Simulation summary

[HSE06 hybrid DFT] monoclinic hafnium dioxide [P21/c], Sc substitutional on Hf neighboring a Zr substitutional on Hf, charge +1, spin 1, about C1 symmetry, nucleus: O with 2 Hf at 2.16 to 2.26 Å and 1 Sc at 2.19 Å, 2.73 Å from the atom with the most spin: principal ¹⁷O hyperfine value (smallest in size) = 28.0 MHz, principal ¹⁷O hyperfine value (middle in size) = 35.8 MHz, principal ¹⁷O hyperfine value (largest in size) = -141 MHz, core-polarization part of the isotropic ¹⁷O hyperfine coupling = 52.1 MHz